Computed values

formula, symmetry, system, functional, result
ScGa2AlO6, "R3, #146", under biaxial strain of +1.5% in the (0001) plane, HSEsol, computed VBM–CBM gap 5.0 eV
ordered ZnGe0.5Si0.5N2, "Pc, #7", under uniaxial strain of +1.2% in the [001] direction, PBEsol, volume per atom 11 Å³ per atom